With DFT-PBEsol, we obtain for Ca₄PTe₂Cl [I4/mmm, No. 139] an elastic Debye temperature θ_D of 281.8 K.
With DFT-PBEsol, we obtain for Al7NP3As3 [R3m] an elastic Debye temperature θ_D of 351.2 K.
Calculations on Ga₄PAs₂Sb [Pmm2, No. 25] with GFN1-xTB (tight binding) yield an elastic Debye temperature θ_D of 282.0 K.
With DFT-PBEsol, we obtain for ScTiP2 [R-3m] an elastic Debye temperature θ_D of 575.4 K.
Calculations on Cu₂CdGeS₃Se [Cm, No. 8] with PET-OMat-S (machine-learned potential) yield an elastic Debye temperature θ_D of 277.9 K.
Calculations on Zr₅GeTa₂C₂ [I4/mmm, No. 139] with PET-MAD-S 1.6 (machine-learned potential) yield an elastic Debye temperature θ_D of 351.1 K.
With DFT-r2SCAN, we obtain for MgTa₂O₆ [C2/m, No. 12] an elastic Debye temperature θ_D of 391.0 K.
Calculations on Ba2Al3GaO8 [P1] with DFT-PBEsol yield an elastic Debye temperature θ_D of 400.0 K.
With DFT-PBEsol, we obtain for Y₆Zn₄GaSn [C2/m, No. 12] an elastic Debye temperature θ_D of 293.5 K.
Calculations on Ti₂ZnGe₃ [Amm2, No. 38] with DFT-HSE06 yield an elastic Debye temperature θ_D of 453.2 K.
Calculations on TaVC [Cm] with DFT-PBEsol yield an elastic Debye temperature θ_D of 506.1 K.
Calculations on MoAs₂ [C2/m, No. 12] (external pressure of 10 GPa) with DFT-PBEsol yield an elastic Debye temperature θ_D of 471.3 K.
With DFT-PBEsol, we obtain for Ag₂CuPS₄ [I4̄, No. 82] an elastic Debye temperature θ_D of 231.5 K.
Calculations on Pd2P [Fm-3m] with DFT-PBEsol yield an elastic Debye temperature θ_D of 291.9 K.
Calculations on ordered CaS₀.₂Se₀.₈ [Immm, No. 71] with DFT-PBEsol yield an elastic Debye temperature θ_D of 354.0 K and a harmonic average of the effective mass of holes over crystal directions of 0.396 m0.
With DFT-PBEsol, we obtain for Ta2MoB4 [Immm] an elastic Debye temperature θ_D of 641.7 K.
With PET-OMAD-S (machine-learned potential), we obtain for Pt₂Cu₅Ag [I4/mmm, No. 139] an elastic Debye temperature θ_D of 292.8 K.
Calculations on Mg2AgAlSe4 [I-42m] with BEEF-vdW yield an elastic Debye temperature θ_D of 232.1 K.
Calculations on V₂AuC [R3̄m, No. 166] with DFT-PBEsol yield an elastic Debye temperature θ_D of 460.7 K.
Calculations on Nb₂Co₂GaBi [I4̄2d, No. 122] with DFT-PBEsol yield an elastic Debye temperature θ_D of 376.6 K.
Calculations on CsNaLi₂Se₂ [P4mm, No. 99] with DFT-PBEsol yield an elastic Debye temperature θ_D of 183.1 K.
Calculations on Pb₃MgSnTe₅ [R3m, No. 160] with DFT-r2SCAN yield an elastic Debye temperature θ_D of 191.3 K.
With DFT-PBEsol, we obtain for Ba2ZrTiN4 [P4mm] an elastic Debye temperature θ_D of 360.9 K.
With DFT-PBEsol, we obtain for Mg₂ScPb [P4/mmm, No. 123] an elastic Debye temperature θ_D of 306.4 K.
With DFT-PBEsol, we obtain for CsLaSe₂ [P3̄m1, No. 164] an elastic Debye temperature θ_D of 182.4 K.